First-principles data

At the DFT-PBE level, LuNi4B [P6/mmm] shows a lattice constant a of 4.909 Å and a lattice constant c of 6.924 Å. As measured, it has a = 4.934, c = 6.918 Å (298 K). According to DFT-r2SCAN, AlIn₂PSb₂ [I-4m2, tetragonal] has a mean electron effective mass of 0.07 m_e. According to DFT (LDA), Ru₄AgPt [P4/mmm, tetragonal] has a net magnetic moment of 0.00 μB/atom. According to GFN1-xTB (tight binding), InAlP2 [P-4m2] (-0.8% biaxial strain in the (001) plane) has a volume of 23.6 Å³/atom. At the PET-OMAD-S (machine-learned potential) level, NbTa₄TiC₆ [Cm, monoclinic] shows a formation energy of -0.75 eV/atom. According to DFT-r2SCAN, LiZn [Pm-3m, cubic] has an elastic constant C44 of 50.94 GPa and a Poisson's ratio (Hill average) of 0.295. At the DFT-HSE06 level, zinc-blende GaN [F-43m] (+2.4% uniaxial strain along [001], other dimensions held) shows a theoretical smallest direct gap of 2.571 eV. As measured, unstrained GaN (cubic, F-43m) has a band gap of 3.3 eV. At the DFT-PBE level, InScN₂ [Pmm2, orthorhombic] (remark: doubtful: it includes the strain energy of another functional's geometry) shows a formation energy of -0.94 eV/atom.